crystal & theory & result \\
\hline
Ru grain boundary on (10$\bar{1}$1) with its tightly packed Ru atom replaced by S & LDA (SIESTA, unrelaxed, basis: double-ζ polarised) & GB resistance-area product (RA) 0.7125 fΩ m² \\
O$_2$ with 3/4 ML coadsorbed oxygen on an Ir(111)-supported Re monolayer at -3.4% strain & r2SCAN (VASP) & O$_2$ dissociation barrier height 0.44 eV; dissociative chemisorption energy ΔE$_{diss}$ of O$_2$ -5.28 eV; electron work function prior to the arrival of O$_2$ 6.30 eV \\
Sb-doped a-Pt$_{0.50}$Si$_{0.50}$/Si contact (sample 2, dopant on Si site 4 in plane 2, with 4 Si neighbors) & r²SCAN & dopant-induced volume change 10.0 Å^3; energy change remaining after removal of the dopant 0.00070 eV; abs(ΔV) remaining after removal of the dopant 0.34 Å^3 \\
Sb-for-Si substitution in layer 4 of a-Ti$_{0.50}$(Si,Ge)0.50/Si$_{0.5}$Ge$_{0.5}$ interface sample 2 (site 2, NN: 3 Ge + 1 Si) & PET-MAD (a learned potential, unrelaxed) & segregation energy ΔE$_{seg}$ vs. bulk -0.0279 eV \\
chemisorbed oxygen on Hf(0001) & BEEF-vdW (VASP, free layers: 2, layers: 5) & adsorption energy E$_{ads}$ of O at 1/4 monolayer -5.96 eV; differential O adsorption energy from 1/4 to 1/2 ML -5.73 eV; work function change at 1/4 ML -0.27 eV; vertical vibrational frequency of oxygen at a coverage of 1/4 monolayer 426 cm⁻¹ \\
chemisorbed O on 1 ML Fe/Ni(111) & r2SCAN (our DFT code) & adsorption energy E$_{ads}$ of O at 1/4 monolayer -3.37 eV; differential O adsorption energy from 1/4 to 1/2 ML -2.31 eV; oxygen adsorption energy for the coverage step from 1/2 to 1 ML -1.35 eV; vertical vibrational frequency of oxygen at a coverage of 1/4 monolayer 523 cm⁻¹ \\
Al dopant occupying void site 1, surrounded by 1 Ti, 2 Ge and 2 Si atoms, in the film of amorphous-Ti$_{0.50}$(Si,Ge)0.50-on-Si$_{0.5}$Ge$_{0.5}$ contact sample 12 & r2SCAN (VASP, relaxed) & segregation energy ΔE$_{seg}$ vs. bulk 0.0691 eV; change in n-type Schottky barrier height -0.212 eV; dopant-induced volume change 4.54 Å^3 \\
oxygen on a +6% strained molybdenum (110) surface with a layer of tungsten just beneath the top atomic layer & r2SCAN (VASP, free layers: 2, layers: 4, spin orbit: False) & adsorption energy E$_{ads}$ of O at 1/4 monolayer -4.50 eV; differential O adsorption energy from 1/4 to 1/2 ML -4.24 eV; oxygen adsorption energy for the coverage step from 1/2 to 1 ML -3.72 eV; vertical vibrational frequency of oxygen at a coverage of 1/4 monolayer 450 cm⁻¹ \\